1. interstitial H₂ in a-InGaZnO₄ (cooling rate 3 K/ps), averaged over sites lining the voids: HSE06 + transition-state theory with r²SCAN prefactors (remark: a learned potential made the glass; not checked against measurements) log10(Γ/s⁻¹) of the minimum-barrier H₂ → H(metal) + hydroxyl transition, q = 0, T = 100 °C 4.8, log10(Γ/s⁻¹) of the minimum-barrier H₂ → H(metal) + hydroxyl transition, q = 0, T = 250 °C 6.9, log10(Γ/s⁻¹) of the minimum-barrier H₂ → H(metal) + hydroxyl transition, q = 0, T = 400 °C 8.1